Compound  Space group  System  Theory  Remark  Result
Heusler Ru2SiV  -  external pressure of 7.5 GPa  DFT-r2SCAN  not the ground state; without LO-TO splitting  top zone-centre optical mode 318 cm⁻¹
W4NbC5  Amm2  -  HSEsol  -  cell volume per atom 10.3 Å^3/atom